- (001)-oriented ScPtAl surface (Pnma), 15.0-Å-thick slab: DFT (PBEsol) surface energy 1.77 J/m^2
- MgRh4Al3 (P4/mmm), neutral Rh-on-Al antisite (site 2 of 3), 32-atom cell, from the pure elements: r2SCAN+SOC energy of formation 3.49 eV
- In5As2Sb3 (Cm), (010) surface, 4.5 Å film: HSE12 calculated band-gap energy 1.98 eV; vs experiment: bulk InAs0.4Sb0.6 (alloy, F-43m): optical gap 0.1 eV (298 K, approximate composition of gap minimum; may be raised by Moss-Burstein shift, optical absorption)
- Sr₂Cu₃O₅ (Cmmm), substitutional In impurity at the Cu site (InCu) (site 1 of 2), 1 of 12 replaced: r2SCAN meta-GGA D(E) averaged from about 0.4 eV below to about 0.4 eV above EF 0.203 states/eV per atom
- (001)-oriented alumina surface (C2/c), 11.6-Å-thick slab: HSE06 hybrid DFT calculated band-gap energy 5.46 eV; vs experiment: bulk Al2O3 (phase not stated): band gap 9.0 eV
- hcp Ag (P63/mmc), In substituting for Ag, 1 in 36: MACE-MPA-0 (machine-learned potential) substitutional energy -0.25 eV
- Ba₃ScZr₂O₉ (P3̄m1), substitutional Sr impurity at the Ba site (SrBa) (site 2 of 2), 1 of 6 replaced: TM D(E) averaged from about 0.4 eV below to about 0.4 eV above EF 0.623 states/eV per atom
- Mg₅CdGa₂ (Amm2): DFT-LDA (remark: doubtful: it includes the strain energy of another functional's geometry) ΔH_mix relative to Mg₃Ga (Cmcm) and Cd₃Ga (Cmcm) -25.85 meV per atom
- ZrRuFeSn (F4̄3m): r2SCAN+rVV10 calculated minimum direct energy gap 0.319 eV
- La2Ni4GaSi3 (P-4m2), neutral La-on-Ni antisite (site 3 of 3), 30-atom cell, from the pure elements: HSE06 hybrid DFT (remark: doubtful: it includes the strain energy of another functional's geometry) energy of formation 2.70 eV
- (110)-oriented La₂PdGa surface (P4/mmm), 5.1-Å-thick slab: r2SCAN meta-GGA electron work function 2.57 eV
- Cu2CdGeS3Te (Cm): HSE06 hybrid DFT calculated minimum direct energy gap 1.265 eV